Calculated properties

With r²SCAN, we obtain for a vanadium-on-niobium substitution in N₆NbTi₂Zr₃ (space group P3m1, no. 156) (substituted fraction x = 1/4) a density of states within about 0.4 eV of the Fermi level of 0.371 states/eV per atom, a spin polarisation near the Fermi level of 0.76 %, a net spin moment of the cell of 1.175 μB and a largest spin moment on one atom of 1.688 μB.

Calculations on a (110)-oriented surface of O₈Ru₃Sr₂ (space group C2/m, no. 12) (5.4 Å thin film) with r²SCAN yield a computed band gap of 0.19 eV.

With HSE, we obtain for KRb3Te2Br8I4 (space group Pm) a mean distance from K to its 5 nearest neighbours of 3.541 Å and a mean distance from Rb to its 5 nearest neighbours of 3.643 Å.

Calculations on a boron-on-nitrogen substitution (B_N) in hexagonal Co₃N (substituted fraction x = 1/6) with HSE (remark: doubtful: it includes the strain energy of another functional's geometry) yield a substitution energy of -2.11 eV.

Calculations on Ag₃Te (space group Pm3̄m, no. 221) with r2SCAN+SOC (remark: doubtful) yield a density of states within about 0.4 eV of the Fermi level of 0.209 states/eV per atom.

Calculations on a neutral native indium interstitial (Inᵢ) in C₂InSnY₄ (space group P6̄m2, no. 187) (32-atom simulation cell) with r2SCAN+rVV10+SOC yield a density of states within about 0.4 eV of the Fermi level of 0.373 states/eV per atom.

Calculations on Co₈Fe₄GeSi₃ (space group Pm3̄m, no. 221) with LAK yield a density of states within about 0.4 eV of the Fermi level of 0.165 states/eV per atom, a spin polarisation near the Fermi level of 81.19 %, a largest spin moment on one atom of 3.153 μB and an energy of mixing from Co2FeSi and Co2FeGe in the Fm-3m structure of 2.509 meV/atom.

Calculations on a neutral Al-on-Pt antisite (9-fold site) in BaPt4Al6 (space group P-6m2) (33-atom cell, from the pure elements) with r²SCAN yield a formation energy of 3.10 eV.

With HISS, we obtain for a 2D sheet of Ga₃InSe₃Te (space group Cm, no. 8) (2-layer slab) (remark: doubtful) an electron affinity of 4.04 eV.

With PET-OMat-S (machine-learned potential), we obtain for a neutral As interstitial in InGa6AsSb6 (space group P1) (42-atom cell, from the pure elements) a formation energy of 1.64 eV.

With HISS, we obtain for a (100)-oriented surface of Cu₄Ni₄Pd (space group I4/mmm, no. 139) (7.6 Å thin film) a density of states within about 0.2 eV of the Fermi level of 0.262 states/eV per atom, a spin polarisation near the Fermi level of -3.68 % and a largest spin moment on one atom of 1.059 μB.

With HSE, we obtain for AuBa₃ (space group R3̄m, no. 166) a computed band gap of 0.00 eV.

With r²SCAN, we obtain for Ni substituting for Ir (next to 12 Ir) in Ir7Ga (space group Fm-3m) (3.57% Ni) a lattice constant a of 7.666 Å, a mean distance from the doped site to its 12 nearest neighbours of 2.708 Å and a change in volume per atom of -0.664 %.

Calculations on the (11-20) surface of AcGaF6 (space group R-3m) (10.7 Å film) with r2SCAN+D4 yield a computed band gap of 7.08 eV.

Calculations on the (101) surface of TiNiSi2 (space group P4/nmm) (9.8 Å film) with vdW-DF3-opt1 yield a work function of 4.97 eV.

With vdW-DF3-opt1, we obtain for the neutral rhodium vacancy (V_Rh) in Ga₃Hf₃NiRh₂ (space group P31m, no. 157) (27-atom simulation cell) a density of states within about 0.4 eV of the Fermi level of 0.549 states/eV per atom.

Calculations on BiMnO₃ (space group Pnma, no. 62) with r²SCAN yield a volume of 11.9 Å³/atom.

Calculations on the (10-10) surface of MgIr2 (space group P63/mmc) (13.4 Å film) with optPBE-vdW yield a work function of 4.40 eV.

With vdW-DF-cx, we obtain for Cu substituting for Au in Ba2AuZn3 (space group Fmmm) (1 in 4) (remark: doubtful: it relaxed to a cell whose proportions differ from the given one's by over 8%) a density of states within about 0.4 eV of the Fermi level of 0.627 states/eV per atom.

Calculations on As₂Fr₂Ge (space group Ibam, no. 72) with GGA-PBEsol yield a lowest optical phonon at the zone centre (negative if imaginary) of 29.74 cm⁻¹.

Calculations on a (112̄0)-oriented surface of KPZn (space group P6₃/mmc, no. 194) (4.0 Å thin film) with r²SCAN yield an ionization potential of 3.25 eV.

With HSE, we obtain for a (101̄0)-oriented surface of AuBi (space group P6₃/mmc, no. 194) (4.0 Å thin film) (remark: doubtful: it includes the strain energy of another functional's geometry) a surface energy of 0.25 J/m2.

With r²SCAN, we obtain for a neutral Fe vacancy (site 2 of 3) in Fe3Co (space group P4/nmm) (32-atom cell) a mean outward shift of the defect site's first shell of neighbours of -0.058 Å and a largest shift of a host atom of 0.081 Å.

Calculations on a neutral aluminum-on-nickel antisite (Al_Ni) in AlCoNbNi (space group F4̄3m, no. 216) (32-atom host supercell, chemical potentials taken from the elemental phases) with HSE (remark: doubtful: it includes the strain energy of another functional's geometry) yield a formation energy of 1.43 eV.

Calculations on neutral interstitial oxygen (Oᵢ) in Al₂S₄Sr (space group Cccm, no. 66) (28-atom host supercell, chemical potentials taken from the elemental phases) with GGA-PBEsol yield a formation energy of -1.08 eV.

With rVV10, we obtain for CuS₄SbSn (space group Imma, no. 74) a density of states within about 0.4 eV of the Fermi level of 0.257 states/eV per atom.

Calculations on a neutral gold-on-magnesium antisite (Au_Mg) in AuInMg (space group P6̄2m, no. 189) (27-atom host supercell, chemical potentials taken from the elemental phases) with PET-OMat-S (machine-learned potential) yield a formation energy of 0.67 eV.

Calculations on the neutral carbon vacancy (V_C) in C₂Sc₃ (space group P3̄m1, no. 164) (35-atom simulation cell) with HSE yield a density of states within about 0.4 eV of the Fermi level of 0.304 states/eV per atom.

Calculations on Li2InGaSe4 (space group I-4) with mBJ yield a computed widest gap near the Fermi level of 2.938 eV and a computed gap between filled and empty levels of 2.938 eV.

With SevenNet-l3i5 (machine-learned potential), we obtain for Ti3Pd3GeSi2 (space group Imm2) a volume of 17.2 Å³/atom.

With GGA-PBEsol, we obtain for a neutral C-on-Zn antisite in Nb4AuZnC2 (space group P-6m2) (32-atom cell) a density of states within about 0.4 eV of the Fermi level of 0.453 states/eV per atom.

With r²SCAN, we obtain for F₃KLi₂ (space group I4/mmm, no. 139) a formation energy of -3.08 eV/atom.